With optB88-vdW on rev-vdW-DF2 geometries, we obtain for an ordered monolayer of the thiol C8H18S (R-SH → RS* + H*, R = octyl, H* on a surface anion) on bare (0001) surface of α-Al₂O₃ (5.11 molecules/nm², 1 per cell) (remark: this kind of calculation missed its lab check; such changes were mostly too negative) a work function change upon coating (vacuum level shift, no band bending) of 0.73 eV.
With r2SCAN+rVV10 on rev-vdW-DF2 geometries, we obtain for an ordered monolayer of the phosphonic acid C4H11O3P (R-PO(OH)2 → RPO3* + H2, R = butyl) on unmodified copper (100) (5.26 molecules/nm², 2 per cell) (remark: this kind of calculation missed its lab check; such changes were mostly too negative) a work function shift ΔΦ on coating of 0.50 eV.
With optB88-vdW on rev-vdW-DF2 geometries, we obtain for an ordered monolayer of the carboxylic acid C12H22O2 (R-COOH → RCOO* + H*, R = undec-10-enyl, H* on a surface anion) on HfO₂(-111) (monoclinic, clean surface) (2.29 molecules/nm², 1 per cell) (remark: this kind of calculation missed its lab check; such changes were mostly too negative) a work function change upon coating (vacuum level shift, no band bending) of -1.35 eV.
Calculations on an ordered monolayer of the alkyne C10H18 (R-C≡CH → RCC* + ½ H2, R = octyl) on unmodified molybdenum (110) (3.58 molecules/nm², 1 per cell) with optB88-vdW on rev-vdW-DF2 geometries (remark: this kind of calculation missed its lab check; such changes were mostly too negative; noisy by about 0.05 eV) yield a work function shift ΔΦ on coating of -0.85 eV.